Computed values

crystal	space group	case	theory	remark	ΔE$_{sub}$ [eV]
triclinic ordered GaTe$_{0.75}$S$_{0.25}$	P1	$\mathrm{Zn_{Ga}}$ (site 4 of 4), 1 in 16	r2SCAN+D3(BJ)	-	0.66
trigonal TiSiC$_{2}$	P3m1	$\mathrm{Nb_{Ti}}$ (site 2 of 3), 1 in 9	LDA	doubtful: it includes the strain energy of another functional's geometry	1.09
rhombohedral ordered Mg$_{0.8}$Zn$_{0.2}$O	R$\bar{3}$m	$\mathrm{Au_{Mg}}$ (site 2 of 2), 1 in 16	PET-OMat-S (machine-learned potential)	-	7.48
monoclinic La$_{2}$Si$_{2}$O$_{7}$	P2$_{1}$/m	$\mathrm{N_{O}}$ (site 4 of 5), 1 in 28	optB88-vdW	doubtful: it includes the strain energy of another functional's geometry	5.23
monoclinic ordered Hf$_{0.5}$Zr$_{0.25}$Ti$_{0.25}$N	P2/m	$\mathrm{W_{Ti}}$, 1 in 4	PBE	-	3.32
rhombohedral ordered In$_{0.5}$Al$_{0.5}$Sb	R3m	$\mathrm{Hg_{In}}$, 1 in 7	RPBE+D3	doubtful: it includes the strain energy of another functional's geometry	1.08
MoSi2-type Hf$_{2}$Cu	-	$\mathrm{Co_{Cu}}$, under -0.8% of biaxial strain in the (001) plane, 1 in 9	SevenNet-0 (machine-learned potential)	-	-0.16
monoclinic ordered Sn$_{0.25}$Si$_{0.75}$	C2/m	$\mathrm{As_{Sn}}$, 1 in 8	PET-OMAD-S (machine-learned potential)	-	-0.36
Mg4GeSnO8	P3m1	Li substituting for Mg (site 2 of 2), 1 in 8	PBE	-	4.06
orthorhombic scandium indium nitride Sc$_{5}$InN$_{6}$	Cmmm	$\mathrm{C_{N}}$ (site 1 of 4), 1 in 12	PBE	-	3.41
tetragonal barium iron niobium oxide Ba$_{2}$FeNbO$_{6}$	P4/mmm	$\mathrm{Sc_{Ba}}$, 1 in 6	PBEsol	not the ground state; doubtful	0.09
monoclinic ordered Si$_{0.5}$Ge$_{0.5}$	Cm	$\mathrm{Ga_{Si}}$ (site 4 of 5), 1 in 15	PW91	doubtful: it includes the strain energy of another functional's geometry	0.22